Simulation summary

According to DFT-r2SCAN, the rhenium-fluorine pair (Re_Mo–F_S) in 2H-molybdenum disulphide (space group P6_3/mmc, #194) (2H polytype, at the measured lattice, charge 0) has an average partial charge from Bader analysis of 2 sulfur atoms 4.0 Å away from the defect center of -0.60 e, an average partial charge from Bader analysis of 2 molybdenum atoms 4.2 Å away from the defect center of 1.26 e and an average partial charge from Bader analysis of 2 sulfur atoms 4.4 Å away from the defect center of -0.62 e.